r2SCAN+rVV10 predicts that a slab model of the orthorhombic Pca21 ZrO₂ (011) surface (free-standing, 6 cation layers) (polar axis [001], no adsorbates) (remark: not checked against measurements; it may have no barrier to the lower form; only metastable; the k-mesh can miss a band edge) has an EA (bulk band edge, positive polar face) of 1.57 eV and a bulk-referenced electron affinity (negative polarization face) of 2.63 eV.